First-principles data

La3Cu2Ag4 [C2/m]
functional: r²SCAN
modulus of rigidity: 15.7 GPa
Young's modulus E: 43.6 GPa
Poisson's coefficient ν: 0.39
volumetric mass density: 7.65 g/cm3
bulk modulus: 59.7 GPa
Ranganathan–Ostoja-Starzewski anisotropy index: 0.64

2H-tantalum disulfide
functional: HSE
electron effective mass m*: 2.40 m_e

tetragonal BaGeIn<sub>3</sub> [#107]
functional: r²SCAN
interband imaginary permittivity ε″ at 0.5 eV: 37
interband imaginary permittivity ε″ at 0.75 eV: 61
interband imaginary permittivity ε″ at 1 eV: 36
interband imaginary permittivity ε″ at 1.25 eV: 29
interband imaginary permittivity ε″ at 1.5 eV: 27
interband imaginary permittivity ε″ at 2 eV: 27

monoclinic PbSe<sub>5</sub>U<sub>2</sub> [#14]
functional: r2SCAN+rVV10
zz component of the Pb electric-field-gradient tensor in its principal axis system: -18.6 ×10²¹ V/m²
(V<sub>xx</sub> − V<sub>yy</sub>)/V<sub>zz</sub> at the Pb site: 0.43

orthorhombic CoFeHf<sub>6</sub> [#38]
functional: r²SCAN
maximum spin moment within an atomic sphere: 1.59 μ_B

La5Y3O12 [I212121]
functional: r²SCAN
splitting of the top two valence bands: 0.05 eV

triclinic C<sub>6</sub>H<sub>8</sub>N<sub>2</sub>O<sub>6</sub> [#2]
functional: r2SCAN+rVV10 shifted to the HSE06 gap
refractive index in the long-wavelength limit: 1.68
ε<sub>inf</sub>: 2.81
RI at 589 nm: 1.71
Δn(λ → ∞): 0.355
Δn(589 nm): 0.386
V<sub>d</sub>: 30

trigonal Fr<sub>3</sub>KO<sub>6</sub>Te<sub>2</sub> [#164]
functional: r2SCAN+rVV10
E<sub>hull</sub>: 0.0 meV atom⁻¹
volumetric mass density: 5.85 g/cm3
formation energy with SOC: -1.629 eV atom⁻¹

monoclinic C<sub>4</sub>H<sub>4</sub>N<sub>4</sub>O<sub>2</sub>Zn [#14]
functional: HSE
calculated minimum direct band gap: 6.68 eV
calculated electronic band gap E<sub>g</sub> with SOC included: 6.61 eV

tetragonal Au<sub>3</sub>Ca<sub>2</sub>Ga<sub>4</sub>Sb [#115]
functional: r²SCAN
zz component of the Ca electric-field-gradient tensor in its principal axis system: 1.80 ×10²¹ V/m²
(V<sub>xx</sub> − V<sub>yy</sub>)/V<sub>zz</sub> at the Ca site: 0.29
magnitude of C<sub>Q</sub>(Ca): 1.77 MHz
max. NQR freq. (Ca): 0.377 MHz
zz component of the Sb electric-field-gradient tensor in its principal axis system: -20.0 ×10²¹ V/m²
(V<sub>xx</sub> − V<sub>yy</sub>)/V<sub>zz</sub> at the Sb site: 0.00

cubic EuH<sub>6</sub>SrTc [#216]
functional: r²SCAN
VBM offset between the two spin channels: 0.61 eV
width of the fully spin-polarized energy window above the CBM: 1.75 eV

Ba2GeSe4 [Ama2]
functional: r2SCAN+rVV10 shifted to the HSE06 gap
index of refraction for a-polarized light (589 nm): 2.50
refractive index n<sub>b</sub> at 589 nm: 2.44
refractive index for 589 nm light polarised parallel to the c-axis: 2.53

triclinic O<sub>20</sub>PuTh<sub>9</sub> [#2]
functional: r2SCAN+U
net magnetization: 0.11 T

monoclinic Br<sub>3</sub>Pd [#15]
functional: r2SCAN+rVV10
nearest-neighbour Pd–Br distance: 2.46 Å

TlCaSCl [R3m]
functional: r2SCAN+rVV10
splitting of the top two valence bands: 0.47 eV

tetragonal RhRu<sub>4</sub>Ti<sub>5</sub> [#123]
functional: r²SCAN
Re ε<sub>r</sub> at 633 nm wavelength: 19
imaginary part of the dielectric constant at a wavelength of 633 nm: 32

rhombohedral Br<sub>6</sub>HgNbRb<sub>2</sub> [#166]
functional: r2SCAN+rVV10
volume per atom: 41.7 Å3/atom

orthorhombic Cd<sub>2</sub>O<sub>5</sub>Pu [#63]
functional: r2SCAN+U
average atomic basin volume of cadmium from Bader analysis: 15.6 Å^3
average atomic basin volume of plutonium from Bader analysis: 14.3 Å^3
average atomic basin volume of oxygen from Bader analysis: 15.7 Å^3

tetragonal Br<sub>4</sub>Ga<sub>5</sub>La<sub>10</sub> [#140]
functional: r2SCAN+rVV10
average net Bader charge per La atom: 1.14 e
average net Bader charge per Ga atom: -1.64 e
average net Bader charge per Br atom: -0.80 e

monoclinic BaCl<sub>3</sub>Cu [#14]
functional: HSE
calculated electronic band gap: 4.48 eV

tetragonal BiPt<sub>2</sub>Y<sub>5</sub> [#140]
functional: r²SCAN
volume per atom: 26.2 Å3/atom

trigonal Ni<sub>2</sub>PdSb<sub>6</sub> [#162]
functional: r²SCAN
number of 5p electrons per antimony atom in filled states: 3.3
centroid of the occupied Sb 5p PDOS (E<sub>F</sub> = 0): -3.31 eV

orthorhombic Ni<sub>2</sub>YZr [#38]
functional: r²SCAN
unscreened Drude plasma frequency ħω_p: 4.05 eV
lowest principal unscreened plasma frequency: 3.59 eV
first (lowest) plasmon energy: 13.88 eV
Q<sub>LSP</sub> (−ε′/ε″) at 633 nm: 0.06
opaque-surface solar absorptance α<sub>sol</sub>: 41 %
VLT (10 nm film): 22 %

hexagonal Nb<sub>3</sub>S<sub>6</sub>Sc [#182]
functional: r²SCAN
electron effective mass m*: 0.95 m_e

monoclinic FO<sub>2</sub>W [#7]
functional: r2SCAN+U shifted to the HSE06 gap
calculated absorption onset energy minus bandgap: 0.28 eV
direct absorption edge (α = 10 μm⁻¹): 0.67 eV
α at 589 nm (direct transitions only): 17 per μm
ideal solar cell efficiency η (thickness L = 0.5 μm, direct absorption): 4.1 %

orthorhombic Ag<sub>2</sub>Cl<sub>4</sub>CsTl [#23]
functional: r2SCAN+rVV10
E<sub>hull</sub>: 56 meV atom⁻¹
energy of cohesion: 3.02 eV atom⁻¹
volumetric mass density: 4.88 g/cm3
formation energy with SOC: -1.154 eV atom⁻¹

monoclinic AlAu<sub>6</sub>Y [#12]
functional: r²SCAN
intraband plasma frequency: 5.07 eV
r.m.s. Fermi speed: 7.81 ×10⁵ m/s
bulk resistivity × electron mean free path: 15.6 ×10⁻¹⁶ Ω m²
lowest Drude plasma frequency: 4.19 eV
largest intraband plasma frequency: 5.61 eV
ρ<sub>0λ</sub> along the best axis: 13.5 ×10⁻¹⁶ Ω m²

La3SbAs2 [Immm]
functional: r2SCAN+rVV10
magnitude of C<sub>Q</sub>(As): 10.3 MHz
max. NQR freq. (As): 5.14 MHz

tetragonal AgF<sub>4</sub>O<sub>2</sub>Re [#113]
functional: r2SCAN+rVV10
splitting of the top two valence bands: 0.00 eV

Ti4Ni3Zn2 [C2/m]
functional: r²SCAN
zz component of the Zn electric-field-gradient tensor in its principal axis system: -2.75 ×10²¹ V/m²
(V<sub>xx</sub> − V<sub>yy</sub>)/V<sub>zz</sub> at the Zn site: 0.29
magnitude of C<sub>Q</sub>(Zn): 8.12 MHz
max. NQR freq. (Zn): 2.40 MHz

tetragonal BaInMg<sub>2</sub> [#129]
functional: r²SCAN
average net Bader charge per Ba atom: 1.11 e
average net Bader charge per Mg atom: 0.68 e
average net Bader charge per In atom: -2.47 e

rhombohedral Fe<sub>3</sub>Mg<sub>2</sub>Sb [#166]
functional: r²SCAN
net magnetization: 0.00 μB/atom